| crystal | symmetry | theory | heat of formation [eV/atom] |
|---|---|---|---|
| hexagonal Cr₅BSi₃ | P6₃/mcm, #193 | DFT (PBE) | -0.3 |
| trigonal ScCoTeSe | P3m1, #156 | PET-OMat-S (machine-learned potential) | -0.8 |